DFT results

transition-state theory on HSE06-D3(BJ)//r2SCAN+rVV10 predicts that (cyclopentadienyl)tris(dimethylamido)hafnium adsorbed on a full inhibitor layer of bis(dimethylamino)dimethylsilane (bound by SiMe2(NMe2)2 + H* → SiC4H12N* + C2H7N; 2.1 per nm²), less one molecule per cell, on a-SiO2 with an OH site density of 4.1 sites/nm² (1.45 nm² supercell, gas pressure 10 Pa) (remark: not checked against measurements; one patch of a glass that a learned potential made; the reference layer relaxed to a lower form; the slab has a lower form; with estimated vibrations) has a log10(equilibrium coverage) of the molecularly adsorbed species at 250 °C, as a fraction of sites and with reactions neglected of -6.9.